Crystal	Case	Method	Remark	Result
α-cristobalite SiO2(101) with 4.9 single silanols per nm²	band of the O-H stretch of weakly hydrogen-bonded OH bonded to Si (the lower in wavenumber of 2 such; 2 modes per cell) at the reacting site before the step O-SiMe3* + Sn(NMe2)4 → O-Sn(NMe2)3* + SiMe3(NMe2) (earlier: SiMe3(NMe2) binds at O-H and loses NMe2 as HNMe2), 1.6 nm² cell	r2SCAN+rVV10	-	average interatomic distance in the bonds that stretch 0.968 Å; bond-parallel Cartesian force constant k∥ between the two bonded atoms 47.1 eV/Å²; hydrogen-to-oxygen distance in the hydrogen bond 2.32 Å
β-Si3N4(10-10) covered with NH2 (4.5 nm⁻²) and NH (4.5 nm⁻²)	band of the antisymmetric N-H stretch of hydrogen-bonded NH2 bonded to Si (4 modes per cell) at the reacting site before the step N-H* + Hf(NMe2)4 → N-Hf(NMe2)3* + HNMe2, 1.3 nm² surface cell	r2SCAN+rVV10	-	average interatomic distance in the bonds that stretch 1.015 Å; bond-parallel Cartesian force constant k∥ between the two bonded atoms 40.3 eV/Å²
bare Si(100), with buckled dimers (p(2×2))	band of the antisymmetric N-C stretch of CH3 bonded to N (mixed with the rock of CH3 bonded to N; the 2nd highest in wavenumber of 3 such; one mode per cell) at the reacting site after the step HfCp(NMe2)3 → Hf(C5H5)(NMe2)2* + NMe2*, 1.2 nm² cell	GGA-PBEsol	the product may have lower forms	average interatomic distance in the bonds that stretch 1.447 Å
bare (110)-oriented Mo	band of the antisymmetric C-H stretch of CH3 bonded to C (mixed with the C-H stretch of CH bonded to two C and two Mo; one mode per cell) at the reacting site after the step Pt(MeCp)Me3 → Pt(MeCp)Me2* + Me*, 1.1 nm² surface cell	r2SCAN+rVV10	other bonds also changed, which the equation doesn't show; the product may have lower forms	average interatomic distance in the bonds that stretch 1.094 Å; bond-parallel Cartesian force constant k∥ between the two bonded atoms 29.6 eV/Å²; contrib. of named motion to band 72 %
bare Ru(0001)	band of the symmetric C-H stretch of CH3 bonded to three Ru (one mode per cell) at the reacting site after the step SiMe3* → SiMe2* + Me* (earlier: SiMe3(NMe2) dissociates at its bond to NMe2), 1.0 nm² cell	GGA-PBEsol	the product may have lower forms	average interatomic distance in the bonds that stretch 1.133 Å
bare Co(0001)	band of the symmetric Co-Cl stretch of Cl bonded to three Co (mixed with the motion of the slab's own bonds; Mo-Cl stretch of Cl bonded to two Co and Mo; one mode per cell) at the reacting site after the step MoCl5 → MoCl4* + Cl*, 0.8 nm² cell	r2SCAN+rVV10	the product may have lower forms	average interatomic distance in the bonds that stretch 2.303 Å; bond-parallel Cartesian force constant k∥ between the two bonded atoms 4.1 eV/Å²; contrib. of named motion to band 54 %
bare a-InGaZnO4	band of the antisymmetric C-H stretch of CH3 bonded to Al (4 modes per cell) at the reacting site before the step AlMe2* → AlMe* + Me* (earlier: AlMe3 monomer dissociates at its bond to Me), 1.2 nm² surface cell	GGA-PBEsol	one small patch, and a learned potential made the glass	average interatomic distance in the bonds that stretch 1.107 Å
hydroxylated monoclinic HfO2(-111) slab carrying 2.3 bridging and 2.3 terminal OH groups per square nanometer	band of the O-H stretch of OH bonded to Hf (one mode per cell) at the reacting site before the step O-H* + ZrCl4 → O-ZrCl3* + HCl, 1.3 nm² surface cell	r2SCAN+rVV10	-	average interatomic distance in the bonds that stretch 0.961 Å; bond-parallel Cartesian force constant k∥ between the two bonded atoms 49.7 eV/Å²
bare W(110)	band of the W-C stretch of CH bonded to two C and W (mixed with the skeletal bend at CH bonded to two C and W; skeletal bend at C bonded to two C, N and two W; the higher in wavenumber of 2 such; one mode per cell) at the reacting site after the step aniline → NHPh* + H* (aniline dissociates at a bond to H), 1.1 nm² cell	rev-vdW-DF2	the product may have lower forms	average interatomic distance in the bonds that stretch 2.198 Å
surface-hydroxylated α-Al2O3(0001) with bridge-bonded OH at an areal density of 15.3 nm⁻²	band of the O-H stretch of OH bonded to two Al (the higher in wavenumber of 2 such; 3 modes per cell) at the reacting site before the step O-H* + SiPh(OMe)3 → O-SiPh(OMe)2* + MeOH, 1.4 nm² surface cell	r2SCAN+rVV10	-	average interatomic distance in the bonds that stretch 0.957 Å; bond-parallel Cartesian force constant k∥ between the two bonded atoms 51.1 eV/Å²
bare (111)-oriented Al	band of the antisymmetric Al-O stretch of O bonded to three Al (mixed with the Al-O stretch of O bonded to Al and Mo; the higher in wavenumber of 2 such; one mode per cell) at the reacting site after the step MoO2Cl2 → MoOCl2* + O*, 1.1 nm² surface cell	GGA-PBEsol	the product may have lower forms	average interatomic distance in the bonds that stretch 1.839 Å
bare (111)-oriented Ir	band of the symmetric Ru-O stretch of O bonded to Ir and Ru (one mode per cell) at the reacting site after the step RuO4 → RuO3* + O*, 1.0 nm² surface cell	rev-vdW-DF2	the product may have lower forms	average interatomic distance in the bonds that stretch 1.822 Å